Within DFT-PBE, silicon(IV) oxide (No. 12) (remark: doubtful: it includes the strain energy of another functional's geometry) is found to have an energy difference ΔE relative to the anatase polymorph of 35.67 meV atom⁻¹.